DFT results

Calculations on diffusion of the substitutional Ag–Al-vacancy pair along the Σ3 (111)[1-10] STGB of CsCl-type IrAl with r2SCAN meta-GGA (remark: not checked against measurements) yield an energy change on moving the defect from bulk IrAl to the boundary (negative if energetically favourable) of 1.11 eV.